DFT results

Within r2SCAN+rVV10, GeH₄ over fluorinated c-Y₂O₃(111) (bixbyite, 3.1 F_br per nm²) (coverage 0.52 × 10¹⁴ cm⁻², molecular state) is found to have a shortest bond from adsorbate H to surface Y of 2.69 Å and a largest change in Ge-H bond length on adsorption of 0.007 Å.